Computed values

RPBE//r2SCAN+rVV10 gives a full inhibitor layer of butanoic acid (bound by nPrCOOH → C4H7O2* + ½ H2) on Cu (111), bare (1.48 nm² cell, 6.1 molecules per nm²) (remark: r2SCAN+rVV10 missed its lab check on layers' densities and losses) an average reaction energy per molecule of 0.77 eV and an energy change on re-adsorption of the most loosely bound inhibitor molecule of 1.98 eV. ωB97M-V//r2SCAN+rVV10 predicts that a full inhibitor layer of 1,2-ethanedithiol (bound by ethanedithiol → C2H5S2* + H*, opening a bond of the surface) on a-SiO2 with a surface OH coverage of 4.1 per nm² (1.45 nm² cell, 3.4 molecules per nm²) (remark: r2SCAN+rVV10 missed its lab check on layers' densities and losses; one patch of a glass that a learned potential made; sensitive to the site; the slab has a lower form; this layer may not form) has an average reaction energy per molecule of -0.40 eV and an energy change on re-adsorption of the most loosely bound inhibitor molecule of -0.33 eV.